Simulation summary

Si(001)-(2×1) slab with the remaining surface sites passivated by hydrogen, band of the twist of BH2 bonded to two Si (mixed with the wag of H bonded to B and Si; one mode per cell) at the reacting site after the step B2H6(g) → BH3* + BH3(g) (at the two atoms of one dimer (bare Si and bare Si)), 2.4 nm² supercell
functional: rev-vdW-DF2
remark: the product may have lower forms
ω$_{harm}$: 914 cm^-1